Computed values

Q: What does r²SCAN+rVV10 give for Sb2S (P-3m1)?
A: The rigidity modulus is 21 GPa and the elastic modulus is 54 GPa.

Task: estimate the r²SCAN result for tetragonal HgMg2Te3 (I-4m2).
Answer: rigidity modulus 14 GPa and elastic modulus 36 GPa

Task: estimate the HSE result for GaOF (P41212).
Answer: ε∞ 2.76, frequency of the lowest Γ-point optical mode 87 1/cm and ω_max(Γ) with LO–TO splitting 819 1/cm

Task: estimate the r²SCAN+rVV10 result for the (010) surface of orthorhombic Sb3AsS6 (Pmc2_1) (remark: a learned potential puts a cut that couldn't be used 0.07 J/m² lower).
Answer: EA (semi-local DFT) 5.43 eV and E_vac − E_VBM (semilocal DFT) 6.46 eV